{"formula": "PaPb₂AgS₅", "sg": "Cmc2₁", "xc": "r²SCAN+rVV10", "mean Bader basin volume (Ag) [Å³]": 20.3, "mean Bader basin volume (Pb) [Å³]": 25.1, "mean Bader basin volume (Pa) [Å³]": 18.6, "mean Bader basin volume (S) [Å³]": 26.8}
{"formula": "LaNiN", "sg": "P42/mmc", "xc": "r²SCAN", "mean Bader basin volume (La) [Å³]": 20.3, "mean Bader basin volume (Ni) [Å³]": 17.0, "mean Bader basin volume (N) [Å³]": 12.1}
{"formula": "PaAlGeO₆", "sg": "P-31c", "xc": "r²SCAN", "mean Bader basin volume (Al) [Å³]": 3.1, "mean Bader basin volume (Pa) [Å³]": 15.6, "mean Bader basin volume (Ge) [Å³]": 5.9, "mean Bader basin volume (O) [Å³]": 12.4}
{"formula": "Cu₅Pt₆Si", "sg": "Cmmm", "xc": "r²SCAN", "mean Bader basin volume (Pt) [Å³]": 17.1, "mean Bader basin volume (Cu) [Å³]": 10.0, "mean Bader basin volume (Si) [Å³]": 8.7}
{"formula": "Ag₃TeS", "sg": "P-1", "xc": "r²SCAN", "mean Bader basin volume (Ag) [Å³]": 19.5, "mean Bader basin volume (Te) [Å³]": 31.9, "mean Bader basin volume (S) [Å³]": 24.5}
{"formula": "Al₃PdCa", "sg": "P2₁/m", "xc": "r²SCAN", "mean Bader basin volume (Ca) [Å³]": 14.7, "mean Bader basin volume (Pd) [Å³]": 32.5, "mean Bader basin volume (Al) [Å³]": 16.4}
{"formula": "Al₂In₄Sr₃", "sg": "Cm", "xc": "r²SCAN", "mean Bader basin volume (Sr) [Å³]": 21.3, "mean Bader basin volume (In) [Å³]": 34.5, "mean Bader basin volume (Al) [Å³]": 26.0}
{"formula": "Nb2VW8", "sg": "C2/m", "xc": "r²SCAN", "mean Bader basin volume (Nb) [Å³]": 14.2, "mean Bader basin volume (V) [Å³]": 10.3, "mean Bader basin volume (W) [Å³]": 17.1}
{"formula": "LiRb₂GeBr₅", "sg": "Cmc2₁", "xc": "r²SCAN+rVV10", "mean Bader basin volume (Rb) [Å³]": 27.9, "mean Bader basin volume (Li) [Å³]": 3.9, "mean Bader basin volume (Ge) [Å³]": 18.4, "mean Bader basin volume (Br) [Å³]": 40.9}
{"formula": "TiSc₄N₄", "sg": "I4/m", "xc": "r²SCAN", "mean Bader basin volume (Sc) [Å³]": 9.7, "mean Bader basin volume (Ti) [Å³]": 16.3, "mean Bader basin volume (N) [Å³]": 13.9}
{"formula": "Re₂NaO₂F₆", "sg": "C2/m", "xc": "r²SCAN", "mean Bader basin volume (Na) [Å³]": 8.4, "mean Bader basin volume (Re) [Å³]": 10.3, "mean Bader basin volume (O) [Å³]": 13.1, "mean Bader basin volume (F) [Å³]": 15.5}
{"formula": "Ga₂Ni₆N", "sg": "P4/mmm", "xc": "r²SCAN", "mean Bader basin volume (Ni) [Å³]": 10.9, "mean Bader basin volume (Ga) [Å³]": 12.2, "mean Bader basin volume (N) [Å³]": 7.3}